| compound | system | theory | remark | activation barrier relative to the adsorbed state [eV] | energy of the transition state above the separated reactants [eV] | reverse barrier (largest rise from a minimum to a saddle) [eV] | overall energy barrier (largest rise from any state to a later one) [eV] |
|---|---|---|---|---|---|---|---|
| α-cristobalite SiO2(101) with 4.9 single silanols per nm² | reaction O-SiMe(OMe)2* + O3 → O-Si(OMe)2(OOOMe)* (oxidant's insertion; following O-H* + SiMe(OMe)3 → O-SiMe(OMe)2* + MeOH; the grafted Si is bonded to one O of the surface), 1.63 nm² cell | RPBE//r2SCAN+rVV10 | not checked against measurements; a spin crossing wasn't calculated; one determinant describes ozone poorly; other bonds change too | 1.34 | 1.39 | 3.24 | 1.39 |